HSE06 gives Gd₂SCl₄(001) (C2/c) (10.3 Å thick film) a calculated Eg of 4.39 eV.
HISS gives the (11-20) surface of K5LiSb2 (R-3m) (11.9 Å film) a calculated Eg of 0.89 eV.